- NaTcSi2O6 in C2/c: DFT (r2SCAN) formation energy -2.5 eV/atom
- Ba$_5$SrO$_{10}$C$_2$ in P2/c: DFT (r2SCAN) formation energy -2.6 eV/atom
- BiBeBa$_2$N in P4$_2$/m: r²SCAN+rVV10 volume per atom 39 Å³/atom
- RhSrSi$_3$ in I4mm: DFT (r2SCAN) net spin moment 0.0 μ_B/atom
- V$_2$Sc$_3$Si$_3$ in P6$_3$/mcm: DFT (PBE) net spin moment 0.0 μ_B/atom
- Cd$_3$AsAt$_3$ in Pm: r²SCAN+rVV10 formation energy -0.4 eV/atom
- Cr$_2$KF$_6$ in C2/c: r²SCAN+U formation energy -3.0 eV/atom
- SnCrNaO$_4$ in Pm: DFT (r2SCAN) volume per atom 13 Å³/atom
- KCaSb in P4/nmm: hybrid DFT (HSE06) calculated direct gap E$_g$^dir 2.34 eV
- LaBC$_3$ in Pbam: DFT (PBE) formation energy -0.3 eV/atom
- BaSeO$_4$ in Cmcm: DFT (r2SCAN) formation energy -1.8 eV/atom; vs measured: BaSeO4 (Pnma): formation enthalpy -280 kcal/mol (298 K)
- NiRbO$_2$ in Ima2: r²SCAN+U net spin moment 0.0 μ_B/atom